Calculated properties

GGA-PBEsol gives SiWO$_5$ (Pm, monoclinic) a formation enthalpy of -2.19 eV per atom.
EAM (force field) gives the Cu-Al compound Cu$_{15}$Al$_4$ (P4/mmm, tetragonal) (-1% biaxial strain in the (001) plane) a cell volume per atom of 12.3 Å3/atom.
GGA-PBE predicts that ZnCNi$_3$ (Pm$\bar{3}$m, cubic) has a formation enthalpy of -0.08 eV per atom.
PBE+D3(BJ) gives CaZrO$_2$I$_2$ (P4mm, tetragonal) (at 1 GPa) (remark: doubtful) a hole eff. mass (directional harmonic avg.) of 0.691 m₀.